Computed values

the vapor-phase conversion of NiHCl and SiH$_4$ into NiH$_2$ and SiH$_3$Cl by exchange of ligands was studied in CCSD(T)//ωB97X-D3(BJ) (remark: not checked against measurements; the saddle lies below the separated products; a large T1 diagnostic; its basis overbinds saddles with such heavy atoms, so the barrier is probably too low), where its transition-state enthalpy relative to the separated reactants at 298 K for the triplet pathway equals 46.6 kJ/mol. the gas-phase reaction GeCl$_4$ + CH$_3$CH(CH$_3$)OH → GeCl$_3$OCH(CH$_3$)$_2$ + HCl was studied in ωB97M-V//ωB97X-D3(BJ) (remark: this method missed its lab check on activation energies), where its ΔH‡(298 K) relative to separated reactants on the singlet surface equals 56.6 kJ/mol. the gas-phase reaction In(CH$_3$O)(CH$_3$)$_2$ + CH$_3$OH → In(CH$_3$O)$_2$(CH$_3$) + CH$_4$ was studied in CCSD(T)//ωB97X-D3(BJ) (remark: the same calculation in ωB97M-V missed its lab check on activation energies; its basis overbinds saddles with such heavy atoms, so the barrier is probably too low), where its ΔH‡(298 K) relative to separated reactants on the singlet surface equals 48.4 kJ/mol. Within ωB97M-V//ωB97X-D3(BJ), the vapor-phase conversion of NbI$_5$ and SiH$_2$Cl$_2$ into NbHI$_4$ and SiHCl$_2$I by exchange of ligands (remark: not checked against measurements) is found to have a ΔH‡(298 K) relative to separated reactants on the singlet surface of 60.2 kJ/mol. Within ωB97M-V//ωB97X-D3(BJ), the gas-phase protolysis Ta(CH3)3Cl2 + CH3C(O)OH → Ta(CH3C(O)O)(CH3)2Cl2 + CH4 (remark: this method missed its lab check on activation energies) is found to have a ΔH‡(298 K) relative to separated reactants on the singlet surface of -3.6 kJ/mol. Within PBE0-D3(BJ)//ωB97X-D3(BJ), the gas-phase reaction (CH3C5H4)Rh(C6H8) + CH$_3$CH$_2$OH → Rh(CH$_3$CH$_2$O)(C6H8) + CH3C5H5 (MeCpH: 1-methylcyclopentadiene, chd: 1,3-cyclohexadiene) (remark: the same calculation in ωB97M-V missed its lab check on activation energies; the saddle lies below the separated products) is found to have a ΔH‡(298 K) relative to separated reactants on the singlet surface of 120.3 kJ/mol. the gas-phase protolysis Pt(CH3)3Cp + N2H4 → Pt(NH2NH)(CH3)2Cp + CH4 was studied in PBE0-D3(BJ)//ωB97X-D3(BJ) (remark: the same calculation in ωB97M-V missed its lab check on activation energies), where its ΔH‡(298 K) relative to separated reactants on the singlet surface equals 158.9 kJ/mol. Within ωB97M-V//ωB97X-D3(BJ), the gas-phase oxidative addition CuCp + CH3CH2I → Cu(C2H5)CpI (remark: this method missed its lab check on activation energies; backside and radical paths weren't searched) is found to have a ΔH‡(298 K) relative to separated reactants on the singlet surface of -24.6 kJ/mol. the vapor-phase conversion of TiHCl$_3$ and SiH$_4$ into TiH$_2$Cl$_2$ and SiH$_3$Cl by exchange of ligands was studied in PW6B95-D3(BJ)//ωB97X-D3(BJ) (remark: not checked against measurements; the saddle lies below the separated products), where its ΔH‡(298 K) relative to separated reactants on the singlet surface equals 83.0 kJ/mol. the vapor-phase conversion of Al(CH$_3$)$_2$Cl and BCl$_3$ into Al(CH$_3$)Cl$_2$ and BCl$_2$CH$_3$ by exchange of ligands was studied in CCSD(T)//ωB97X-D3(BJ) (remark: not checked against measurements), where its ΔH‡(298 K) relative to separated reactants on the singlet surface equals 13.9 kJ/mol. the gas-phase silylation NiCp(NO) + SiH4 → Ni(SiH3)(NO) + CpH was studied in PBE0-D3(BJ)//ωB97X-D3(BJ) (remark: not checked against measurements; the saddle lies below the separated products; spin-contaminated), where its ΔH‡(298 K) relative to separated reactants on the singlet surface equals 149.3 kJ/mol. the vapor-phase conversion of MoOCl$_4$ and GeH$_4$ into MoH(O)Cl$_3$ and GeH$_3$Cl by exchange of ligands was studied in CCSD(T)//ωB97X-D3(BJ) (remark: not checked against measurements; its basis overbinds saddles with such heavy atoms, so the barrier is probably too low), where its ΔH‡(298 K) relative to separated reactants on the singlet surface equals 83.4 kJ/mol. Within PW6B95-D3(BJ)//ωB97X-D3(BJ), the gas-phase formation of Hf(SiCl$_3$)I$_3$ and HI from HfI$_4$ and SiHCl$_3$ by silylation (remark: not checked against measurements; the saddle lies below the separated products) is found to have a ΔH‡(298 K) relative to separated reactants on the singlet surface of 158.5 kJ/mol. Within PW6B95-D3(BJ)//ωB97X-D3(BJ), the gas-phase protolysis Si(CH3)(NH2)3 + NH3 → Si(NH2)4 + CH4 (remark: the same calculation in ωB97M-V missed its lab check on activation energies) is found to have a ΔH‡(298 K) relative to separated reactants on the singlet surface of 174.3 kJ/mol. the insertion Sn(CH$_3$)$_4$(g) + SiCl$_2$(g) → Sn(SiCl$_2$CH$_3$)(CH$_3$)$_3$(g) was studied in PBE0-D3(BJ)//ωB97X-D3(BJ) (remark: the same calculation in ωB97M-V missed its lab check on activation energies), where its ΔH‡(298 K) relative to separated reactants on the singlet surface equals 30.5 kJ/mol. Within PBE0-D3(BJ)//ωB97X-D3(BJ), the gas-phase abstraction Sc(acac)3 + H → Sc(CH3C(O)CHC(CH2)O)(acac)2 + H2 (acac: acetylacetonate) (remark: the same calculation in ωB97M-V missed its lab check on activation energies) is found to have a ΔH‡ (298 K, doublet path, vs. separated reactants) of 14.5 kJ/mol.